According to LDA, Ruddlesden-Popper Ba5Ti4O13 (stress-free, space group Fmm2, the ideal Ruddlesden-Popper cell's axes a ≤ b, single domain at 0 K and fixed strain) (remark: the same calculation in r2SCAN+rVV10 missed its lab check; seems to include a switch that may be irreversible; the cell is polar, so this may be a frozen ferroelectric's response) has an effective k value along b over ±1 MV/cm of 219, a change in b-axis polarization from 0 to 1 MV/cm, for the stiffer sign of the field of 5.98 μC/cm², a Wst (1 MV/cm, E ∥ b, stiffer sense) of 2.61 J/cm³, an induced polarization along b at 1 MV/cm for the field polarity with the larger response of 32.63 μC/cm² and a stored energy density ∫E dP from 0 to 1 MV/cm along b, on the softer side of the P–E curve of 3.22 J/cm³.